Simulation summary

one Ag atom adsorbed on two epitaxial Ag monolayers constrained to the in-plane lattice of their Pt(111) substrate
functional: DFT-PBEsol
remark: the added element's arrangement is assumed
distance to the nearest Ag atom (at the easiest hop's saddle): 2.64 Å
height above the clean surface's outermost atom (at the easiest hop's saddle): 2.12 Å
Bader charge (at the easiest hop's saddle): 0.05 e
magnitude of its Hirshfeld spin moment (at the easiest hop's saddle): 0.00 μB

P substituting for Ru at the coincidence interface of RuAl(110) with N-terminated TiN(111), one solute atom per 1.64 nm², matched at 13:21 surface cells, rotated by 11.3°, TiN strained by 1.7% and -1.2%
functional: DFT-PBEsol
remark: not checked against measurements; an idealized interface, with no sites tried inside the TiN
segregation energy from a substitutional site in bulk RuAl (negative if bound) (most stable site): -1.31 eV

H scission step SiH₂OC(CH₃)(CHC(CH₃)(O))* → SiHOC(CH₃)(CHC(CH₃)(O))* + H* on the (100) facet of Ir
functional: harmonic transition-state theory on r²SCAN+rVV10//rev-vdW-DF2
remark: the same calculation in rev-vdW-DF2 missed its lab check on barriers; the saddle is mainly another motion than the bond's breaking
log10 of the forward rate constant in s⁻¹ (200 °C): 11.3
log10 of the forward rate constant in s⁻¹ (300 °C): 11.6
log10 of the forward rate constant in s⁻¹ (400 °C): 11.9
log10 of the backward rate constant in s⁻¹ (300 °C, per site at unit coverages): -0.3

amorphous SiO₂ slab terminated with OH at an areal density of 4.1 nm⁻², etch step (*O)2Si(OH)2 + H2O(g) + NH3(g) → (*O)Si(OH)3 + *OH + NH3(g) (H2O breaking the Si-O back bond, with NH3 as the proton's relay; once the site has reacted with 1 H2O), Si center with Si-O distances of 1.61, 1.63, 1.63 and 1.63 Å before reaction, 1.63 Å bond cleaved, 1.45 nm² simulation cell
functional: RPBE//r²SCAN+rVV10
remark: r2SCAN+rVV10 missed its lab check on barriers; a higher saddle may lie on the way; one patch of a glass that a learned potential made; one site of one small amorphous model; the surface is metastable, as it has a lower form
reverse barrier (from the adsorbed products): 0.64 eV

Nb(CH₃)₃Cl₂ adsorbed on the Si-terminated NbSi₂(101̄2) surface pre-covered by 5.2 I nm⁻², simulation cell of 1.53 nm² in the surface plane
functional: RPBE//rev-vdW-DF2
remark: the same calculation in rev-vdW-DF2 missed its lab check on clean surfaces; it binds differently on the clean surface
change in adsorption energy from the clean surface (positive if weaker): -0.20 eV

amorphous phase of In-Ga-Zn-O with 3:2:1 cation stoichiometry, Zn atom (with a share of the trapped electrons; neighbours O at 2.02, 2.06 and 2.10 Å; nearest metal Ga at 2.71 Å; 1.48 Å from the defect) at an O vacancy (charge 0; the missing O was bonded to 2 In, 1 Ga and 1 Zn; nearest metals Zn at 1.5 Å, Ga at 1.7 Å, In at 2.2 Å, In at 2.7 Å and In at 3.2 Å)
functional: DFT (r2SCAN)
remark: not checked against measurements; a learned potential made the glass; with the core hole its sign may differ
initial-state Zn 1s binding-energy shift (relative to its element's mean in the defect-free film): 1.05 eV
initial-state Zn 1s binding-energy shift (relative to the same atom without the defect): 0.91 eV

elementary step SiH₃Br* → SiH₂Br* + H* on the Si-terminated ZrSi₂(021) surface, axes c < a < b
functional: harmonic transition-state theory on r²SCAN+rVV10//rev-vdW-DF2
remark: the same calculation in rev-vdW-DF2 missed its lab check on barriers
log10 of the forward rate constant in s⁻¹ (200 °C): 10.7
log10 of the forward rate constant in s⁻¹ (300 °C): 11.0
log10 of the forward rate constant in s⁻¹ (400 °C): 11.2
log10 of the backward rate constant in s⁻¹ (300 °C, per site at unit coverages): -1.0
log10 of the reaction probability per collision from the gas (300 °C): -0.8

diamond cubic Si, substitutional cobalt impurity, q = -1
functional: r²SCAN + T-matrix
remark: not checked against measurements; rough, as its electronic state depends on the k-points; its structure depends on the supercell's size
lowest resonant phonon-scattering frequency (sharp or broad, from the scattering phase shifts): 2.5 THz